Q: What does r²SCAN with HSE06 band edges give for the Br(F) defect in β-yttrium fluoride (at the 4c position surrounded by 3 Y and 8 F atoms at 2.63 Å on average, taking μ from the elemental phases) (remark: not checked against measurements)?
A: The defect formation energy with EF halfway between the VBM and CBM is 5.32 eV and the lowest-formation-energy charge state at midgap is 0.00 e.

Q: What does rev-vdW-DF2 give for CH3CH(CH3)NCH on the Ni/Si-terminated NiSi(010) surface (b < a < c setting) (remark: this method missed its lab check)?
A: The formation energy relative to CH4(g), NH3(g) and H2(g) is 2.33 eV.

Q: What does HISS give for a near-interface V_Ga-H defect at Si3N4 on the polar faces of Al0.25Ga0.75N (3.2 Å deep in Al0.25Ga0.75N, measured from interface 1, its cation face (0001) adjoining Si3N4) (remark: one site in one model; the defect moves or rebonds away from this site; includes a wider rearrangement of the stack; the same calculation in HSE06 missed its lab check)?
A: The thermodynamic charge transition level ε(+4/0) referenced to the Al0.25Ga0.75N valence band maximum is 1.00 eV.

Task: estimate the r2SCAN meta-GGA result for an O atom (bonded to 3 In and 1 Ga; 3.30 Å from the defect) at an O vacancy holding two H (charge +2; as one H on metal and a hydroxyl; the missing O was bonded to 2 In and 2 Ga; nearest metals Ga at 1.9 Å, In at 2.2 Å, In at 2.3 Å, Ga at 3.3 Å and Ga at 3.5 Å) in a-In-Ga-O (cation ratio In:Ga = 2:1) (remark: not checked against measurements; a learned potential made the glass; without the cell's charged background, about 0.2 eV higher per unit of positive charge; with the core hole its sign may differ).
Answer: initial-state O 1s binding energy relative to the average for oxygen in the defect-free film 0.32 eV and initial-state contribution to the O 1s binding energy shift, referenced to the same atom with no defect present 0.13 eV

Task: estimate the r2SCAN meta-GGA result for a freestanding 1.3 nm (0001) film of tantalum nitride in P-6m2, #187 (9 atomic layers, Ta-terminated on both sides, ordered F adlayer of 6.7 atoms/nm² on the top surface) (remark: a slightly lower magnetic state may exist).
Answer: density of states at the Fermi energy per conductor atom 0.220 states/(eV atom)

Q: What does r²SCAN+rVV10 give for polar orthorhombic (Pca21) ZrO2 with Tb on 6.25% of the cation sites and compensating vacancies on 1.56% of the O sites (fully relaxed, one Zr30Tb2O63 SQS, uniform shift-across (SA) switching path through Pbcm, O passing through the cation planes)?
A: The mean distance moved by the anions relative to the cations is 0.733 Å and the path-averaged dynamical charge of the anion is -2.01 e.

Q: What does PBEsol on r²SCAN+rVV10 geometries give for a free-standing (001) film of 6 cation layers cut from monoclinic (P21/c) ZrO2 (2×1 cell, bare, doped with 1 Ge for Zr per 54 Å² cell, dopants in the outermost cation layer) (remark: the same calculation in r2SCAN+rVV10 missed its lab check; the doped film is only metastable with the dopants in the middle)?
A: The segregation energy of Ge from the film's middle, negative if favorable is -1.109 eV per Ge.

Q: What does HSE06 ΔSCF on r²SCAN+rVV10 geometries give for a C atom (in C5H5Mg; bonded to H, 2 C and Mg; one of 5 alike) of the adsorbed product of the step O-H* + MgCp2 → O-Mg(C5H5)* + CpH on hydroxylated monoclinic HfO2(001), with 7.6 bridging OH per nm² (coverage 0.95 per nm²) (remark: its lab check passed, but had no case like this; the product may have lower forms)?
A: The BE(C 1s) relative to E_vac of the surface prior to adsorption (single-line experimental calibration) is 288.89 eV.

Task: estimate the TASK result for an Al vacancy near the interface of pseudomorphic Al0.25Ga0.75N on GaN(0001) (4.2 Å into the Al0.25Ga0.75N from interface 1, the Ga face, (0001), of GaN against Al0.25Ga0.75N, at a site bonded to 4 N) (remark: one site in one model; the defect moves or rebonds away from this site; the same calculation in HSE06 missed its lab check).
Answer: thermodynamic charge transition level ε(+3/+2) referenced to the GaN valence band maximum 0.64 eV

Q: What does RPBE//rev-vdW-DF2 give for cyclo[C(CH3)CH(O)CHCCH] adsorbed on Ir(100) (remark: the same calculation in rev-vdW-DF2 missed its lab check)?
A: The formation energy relative to CH4(g), H2O(g) and H2(g) is 7.93 eV.

Task: estimate the r²SCAN+rVV10 result for monoclinic HfO2 (P21/c) with compensating vacancies on 3.12% of the O sites and 12.5 cat.% Y successively filling adjacent cation planes perpendicular to the b axis of the polar phase (no applied stress or strain, modeled with a Hf28Y4O62 cell).
Answer: shortest axis of the pseudocubic unit cell 5.144 Å, intermediate pseudocubic lattice constant 5.204 Å and longest cell edge in the pseudocubic setting 5.277 Å

Q: What does LAK on r²SCAN geometries give for an O atom (bonded to 2 In and 1 Zn at 1.94 to 2.08 Å) in amorphous In-Ga-Zn oxide (In:Ga:Zn = 3:2:1) (defect-free, quenched sample 4) (remark: such values missed their lab check; a learned potential made the glass)?
A: The ¹⁷O QCC (C_Q) is 5.42 MHz.

Q: What does rev-vdW-DF2 give for subsurface H_i in CuAl2(001) (θ phase, Al termination) (1.4 H atoms/nm², lowest-energy site within 2.15 Å below the surface)?
A: The H vibrational frequency (lowest of three modes, frozen lattice) is 715 1/cm, the intermediate frequency among the three frozen-host vibrational modes of the hydrogen atom is 749 1/cm and the largest of the three hydrogen vibration frequencies in the rigid-lattice approximation is 1356 1/cm.

Task: estimate the HSE06 (partly with r²SCAN force constants) + T-matrix result for N on O's site in ZnInGaO4 in R3m (ordered model, (3 Ga + 1 Zn)-coordinated O site, charge -1) (remark: not checked against measurements; the defect's scattering is probably a little low; a charged defect's resonance can depend on the cell's size; the real, disordered material conducts heat much less well).
Answer: lowest resonant phonon-scattering frequency, sharp or broad, from the scattering phase shifts 2.5 THz

Task: estimate the RPBE on rescaled rev-vdW-DF2 geometries result for a layer of atomic H on the Mo(100) surface (10.1 H atoms/nm²) (remark: the same calculation in rev-vdW-DF2 missed its lab check on pure metals).
Answer: average adsorption energy per H atom with respect to ½ H2(g), negative for exothermic adsorption -0.47 eV

Task: estimate the TASK result for a Si dangling bond (backed by two O and one Si) with added S near the interface of SiO2 on Si(110) (1.4 Å into the amorphous SiO2 from interface 1) (remark: one site in one model; one charge is only metastable; a lower structure may be missing; the passivant also bonds to other atoms; the same calculation in HSE06 missed its lab check).
Answer: +1/-1 trap level above the silicon valence band edge -0.15 eV and 0/-1 trap level above the silicon valence band edge -0.38 eV